Compound; Space group; Case; Theory; Remark; Result
Rb₂SnSb₂; #15; Te atom occupying a Sb lattice site, 1 out of 12; r²SCAN+D3(BJ); -; "net spin moment of the cell 1 μB; largest spin moment on one atom 0.094 μB"
AgAlTe₂; #122; Bi atom occupying a Te lattice site, 1 out of 16; GGA-PBEsol; doubtful; "net spin moment of the cell 0.102 μB; largest spin moment on one atom 0.023 μB"
In₅AlP₂As₄; #156; neutral P-site vacancy (next to 4 In), 48-atom supercell; GGA-PBEsol; doubtful: the moment doesn't fit the electron count, so bands are partly filled on this k-mesh; "net spin moment of the cell 0.691 μB; largest spin moment on one atom 0.042 μB"
RbLiO; Pnma; As substituting for O, 1 in 8; GGA-PBEsol; -; "net spin moment of the cell 1 μB; largest spin moment on one atom 0.401 μB"
SiO2; I-42d; Fe substituting for Si, 25% Fe; GGA-PBEsol; -; net spin moment of the cell 4 μB
MnZnTi2O6; R3; neutral Zn vacancy, 40-atom cell; r²SCAN+rVV10; -; "net spin moment of the cell 18 μB; largest spin moment on one atom 4.195 μB"
HfSeH₂; #166; neutral Hf-site vacancy, 32-atom supercell; LDA; doubtful: the moment doesn't fit the electron count, so bands are partly filled on this k-mesh; "net spin moment of the cell 0.671 μB; largest spin moment on one atom 0.154 μB"
Hf2SSe3; P3m1; Ta substituting for Hf (next to 3 S and 3 Se), 1 in 8; rev-vdW-DF2; doubtful: the moment doesn't fit the electron count, so bands are partly filled on this k-mesh; "net spin moment of the cell 0.737 μB; largest spin moment on one atom 0.312 μB"